## otherwise hydrogen-covered (110) surface of silicon, reaction SiF4(g) → SiF3* + F* (dissociative adsorption) at two bonded surface atoms (bare Si and bare Si), lateral cell size 1.25 nm²
RPBE//r2SCAN+rVV10 results
remark: not checked against measurements
reactant Ead (negative for exothermic adsorption): 0.15 eV
energy of reaction from isolated reactants to product: -1.25 eV

## Ge(111)-Cl surface, reaction H2(g) + Cl* → H* + HCl(g) (exchange with a surface group; the two bonds swap partners) at a surface Ge atom, lateral cell area of 1.25 nm²
r2SCAN+rVV10 results
remark: not checked against measurements
pre-reaction adsorption energy, negative when bound: -0.02 eV
overall reaction energy, from separated reactants to separated products: 0.54 eV
energy of the adsorbed products relative to the separated reactants, before desorption: 0.35 eV
product desorption energy: 0.19 eV

## hydroxylated α-cristobalite SiO2(101) with 4.9 single silanols per nm², reaction O-MoCl4* + AlHMe2 → O-MoHCl3* + AlMe2Cl (ligand swap with a co-reactant; following O-H* + MoCl5 → O-MoCl4* + HCl; the grafted Mo is bonded to one O of the surface), lateral cell area of 1.63 nm²
HSE06-D3(BJ)//r2SCAN+rVV10 with a ωB97M-V cluster correction results
remark: not checked against measurements
pre-reaction adsorption energy, negative when bound: -1.79 eV
overall reaction energy, from separated reactants to separated products: -1.04 eV
energy of the adsorbed products relative to the separated reactants, before desorption: -2.18 eV
product desorption energy: 1.14 eV

## clean Al0.5Ga0.5As(110), reaction PH3(g) → PH2* + H* (dissociative adsorption; PH2 goes to the Ga atom and H to the As atom) at two bonded surface atoms (bare Ga and bare As), 1.36 nm² cell
rev-vdW-DF2//r2SCAN+rVV10 results
remark: not checked against measurements; one random arrangement of the alloy
pre-reaction adsorption energy, negative when bound: -0.68 eV
energy of the product relative to the separated reactants: -0.39 eV

## clean Si(001)-2×1, reaction Ge2H6(g) → Ge2H5* + H* (dissociative adsorption) at the two atoms of one dimer (bare Ge and bare Ge), 2.36 nm² cell
rev-vdW-DF2//r2SCAN+rVV10 results
remark: not checked against measurements
pre-reaction adsorption energy, negative when bound: -0.67 eV
energy of the product relative to the separated reactants: -1.83 eV

## β-Si3N4(0001) bearing 6.0 NH2 groups and 6.0 NH groups per nm², reaction N-H* + SiH2(NHtBu)2 → N-SiH2(NHtBu)* + tBuNH2 (first ligand exchange), lateral cell area of 1.50 nm²
HSE06-D3(BJ)//r2SCAN+rVV10 results
remark: not checked against measurements
pre-reaction adsorption energy, negative when bound: -0.76 eV
overall reaction energy, from separated reactants to separated products: -0.55 eV
energy of the adsorbed products relative to the separated reactants, before desorption: -1.10 eV
product desorption energy: 0.55 eV

## Si(001) 2×1 surface, H-terminated away from the reaction site, with one C atom in the nearest top-layer site of the same kind not bonded to the reaction site, reaction SiH2Cl2(g) → SiH2Cl* + Cl* (dissociative adsorption) at the two atoms of one dimer (bare Si and bare Si), lateral cell area of 2.36 nm²
RPBE//r2SCAN+rVV10 results
remark: not checked against measurements
pre-reaction adsorption energy, negative when bound: 0.23 eV
energy of the product relative to the separated reactants: -1.70 eV

## GaN(0001), with OH on three in four of the top Ga atoms and H2O on the rest, reaction O-H* + HfCl4 → O-HfCl3* + HCl (first ligand exchange), lateral cell area of 1.05 nm²
HSE06-D3(BJ)//r2SCAN+rVV10 results
remark: not checked against measurements; other bonds change too; the polar slab has an unscreened field
pre-reaction adsorption energy, negative when bound: -2.41 eV
overall reaction energy, from separated reactants to separated products: -1.59 eV
energy of the adsorbed products relative to the separated reactants, before desorption: -1.91 eV
product desorption energy: 0.32 eV

## hydroxylated bixbyite In2O3(111), with 3.4 bridging OH per nm², reaction O-ZnEt* + H2O → O-Zn(OH)* + C2H6 (co-reactant's ligand exchange; following O-H* + ZnEt2 → O-ZnEt* + C2H6; the grafted Zn is bonded to one O and one OH of the surface), 1.78 nm² cell
r2SCAN+rVV10 results
remark: not checked against measurements
pre-reaction adsorption energy, negative when bound: -1.09 eV
overall reaction energy, from separated reactants to separated products: -0.47 eV
reaction energy at the most stable site found, from separated reactants to separated products: -0.68 eV
energy of the adsorbed products relative to the separated reactants, before desorption: -0.87 eV
product desorption energy: 0.40 eV

## bare amorphous HfO2, ligand transfer O* + SO2Cl2 → O-SO2Cl* + Cl*, which hands Cl to a top Hf atom (originally bonded to 5 O), 1.19 nm² cell
r2SCAN+rVV10 results
remark: not checked against measurements; one patch of a glass that a learned potential made
binding energy of the reactant on the surface before reaction (negative if bound): -1.01 eV
E(product) − E(separated reactants): -3.15 eV
ΔE_rxn (separated reactants → product, most favourable site found): -3.98 eV

## clean AlN (10-10), reaction GaCl3(g) → GaCl2* + Cl* (dissociative adsorption; GaCl2 goes to the N atom and Cl to the Al atom) at two bonded surface atoms (bare Al and bare N), lateral cell area of 1.23 nm²
r2SCAN+rVV10 results
remark: not checked against measurements
pre-reaction adsorption energy, negative when bound: -3.98 eV
energy of the product relative to the separated reactants: -4.10 eV